DFT results

Within PBE, SrPbTi2O6 (space group P4/mmm) (remark: doubtful) is found to have a mean electron effective mass of 0.65 m_e.

Fe7Co4Pt3 (space group P4/mmm) was studied in PBE, where its net magnetic moment equals 2.02 μB/atom.